Computed values

With PBEsol, we obtain for LiSbS in No. 12 (at 3 GPa) a lowest q = 0 optical phonon frequency ν_opt (minus sign if imaginary) of 69.11 cm⁻¹.